First-principles data

With a photodiode's simulation (drift-diffusion, with HSE06's gap and AMSET on r2SCAN's bands), we obtain for LaBiO3 in R3c a bandwidth (BW) as a photodiode of 1.18 GHz, a bandwidth-efficiency product (BEP) of 1.18 GHz, a J<sub>sat</sub> of 267.8 A/cm² and a QE at 213 nm of 100 %.